First-principles data

Q: What does HSE give for Ag$_{3}$Zn$_{3}$Al(0001) (P6$_{3}$/m) (slab thickness = 6.7 Å)?
A: The work function φ is 4.56 eV.

Task: estimate the GGA-PBEsol result for a (010) film of Ca2Ga3Al (about 9 Å thick (on the ordered crystal's own axes), with Zn for the outermost Al).
Answer: work function φ 3.76 eV

Task: estimate the r²SCAN result for NiV$_{2}$S$_{4}$(010) (C2/m) (slab thickness = 7.9 Å).
Answer: work function φ 5.16 eV

Q: What does LDA give for a (010) slab of RbCo$_{3}$O$_{6}$ (thickness t ≈ 13 Å (ordered-cell indices), Ir substitution at the outermost Co sites)?
A: The work function φ is 4.76 eV.

Q: What does GAM give for the (110) surface of RhAu2Zn3 (P4/mmm) (4.3 Å film)?
A: The work function φ is 4.42 eV.

Task: estimate the GGA-PBEsol result for a (110) slab of Sn (thickness ≈ 8 Å).
Answer: work function φ 4.15 eV

Q: What does BEEF-vdW give for Ti$_{6}$Al$_{2}$C(111) (Fm$\bar{3}$m) (slab thickness = 18.9 Å) (remark: doubtful)?
A: The work function φ is 4.44 eV.

Task: estimate the HSE result for Sn substituting for Sb (site 2 of 2) in a sheet of Bi3InSb2Te9 (1 in 4) (remark: doubtful).
Answer: work function φ 5.21 eV

Task: estimate the GGA-PBEsol result for Sn at the vanadium position in a sheet of VTe$_{4}$ (sublattice concentration 1/4).
Answer: work function φ 5.02 eV

Task: estimate the LDA result for Sr$_{2}$PdCuAs$_{2}$(11$\bar{2}$0) (P$\bar{6}$m2) (slab thickness = 4.2 Å).
Answer: work function φ 3.53 eV

Q: What does LDA give for TaAs$_{2}$(101) (I4/mmm) (slab thickness = 9.5 Å)?
A: The work function φ is 5.05 eV.

Q: What does r²SCAN give for Ba$_{2}$SrGa(110) (P4/mmm) (slab thickness = 5.8 Å)?
A: The work function φ is 2.48 eV.

Q: What does GGA-PBEsol give for Te at the Br position in a sheet of CuC$_{2}$NH$_{2}$Br (Te doping level: 25%) (remark: doubtful)?
A: The work function φ is 4.22 eV.

Q: What does r2SCAN+rVV10 give for AuCoO$_{2}$(10$\bar{1}$0) (R$\bar{3}$m) (slab thickness = 8.3 Å)?
A: The work function φ is 5.04 eV.

Task: estimate the HSE result for a (10$\bar{1}$1) slab of MgPd$_{6}$Ga$_{8}$ (thickness t ≈ 12 Å (ordered-cell indices), In substitution at the outermost Ga sites).
Answer: work function φ 4.26 eV

Q: What does LDA give for ordered Zr$_{0.5}$Ti$_{0.5}$N(10$\bar{1}$0) (P$\bar{3}$m1) (slab thickness = 6.3 Å)?
A: The work function φ is 4.08 eV.

Task: estimate the rev-vdW-DF2 result for Pt$_{3}$In$_{8}$Ga(111) (Pm$\bar{3}$m) (slab thickness = 11.1 Å).
Answer: work function φ 4.28 eV

Q: What does HSE give for La$_{2}$NiGa$_{6}$(111) (Fm$\bar{3}$m) (slab thickness = 10.2 Å)?
A: The work function φ is 3.82 eV.

Task: estimate the GGA-PBEsol result for BeGeSb$_{2}$(110) (I$\bar{4}$2d) (slab thickness = 8.2 Å) (remark: doubtful).
Answer: work function φ 4.65 eV

Q: What does HISS give for InVSe$_{2}$(11$\bar{2}$0) (P$\bar{6}$m2) (slab thickness = 6.6 Å)?
A: The work function φ is 5.02 eV.

Q: What does HSE give for MnNi$_{3}$(100) (I4/mmm) (slab thickness = 7.0 Å) (remark: doubtful)?
A: The work function φ is 4.19 eV.

Task: estimate the TASK result for the (100) surface of CaIrSn (P4/nmm) (6.6 Å film).
Answer: work function φ 2.97 eV

Q: What does r2SCAN+rVV10 give for YNi$_{2}$B$_{2}$C(100) (I4/mmm) (slab thickness = 5.3 Å)?
A: The work function φ is 4.12 eV.

Q: What does GGA-PBEsol give for the (10-10) surface of Ni2AuIn (P6mm) (10.2 Å film)?
A: The work function φ is 4.52 eV.